Computed values

Q: What does LDA give for the ThCr2Si2-type SrCo2P2 (101) surface (I4/mmm) (film thickness 7.1 Å)?
A: The work function is 4.4 eV.

Q: What does LDA give for the TaSiAs (100) surface (P4/nmm) (film thickness 8.7 Å)?
A: The work function is 4.8 eV.

Q: What does r2SCAN give for the NiCuZn2 (110) surface (Pmmm) (film thickness 8.3 Å)?
A: The work function is 4.8 eV.

Q: What does PBE give for the Hf3CN2 (110) surface (I4/mmm) (film thickness 11.4 Å)?
A: The work function is 2.6 eV.

Task: estimate the PBEsol result for a freestanding sheet of C (carbon).
Answer: work function 4.3 eV

Q: What does PBEsol give for the PdZnAl (110) surface (F-43m) (film thickness 4.1 Å)?
A: The work function is 4.3 eV.

Q: What does PBE give for the (010) face of Co2Si (dicobalt silicide) (Pnma) (film thickness 5.6 Å)?
A: The work function is 4.8 eV.

Task: estimate the RPBE result for a (100) film of SrAl4 (about 9 Å thick, with La for the outermost Sr).
Answer: work function 3.9 eV